[RPBE] N diffusion along the coincidence interface of Ru(0001) with Ti(0001), matched at 16:13 surface cells, rotated by 13.9°, Ti strained by 2.2% and 2.2% (remark: the same calculation in r2SCAN missed its lab check; an idealized interface; the defect probably lies lower away from the interface): activation energy including any defect formation (along [2-1-10]) = 0.42 eV, activation energy including any defect formation (along [01-10]) = 0.42 eV, activation energy in the easiest direction minus the bulk's = -0.46 eV, activation energy in the easiest direction minus the bulk's, plus the segregation energy = -4.04 eV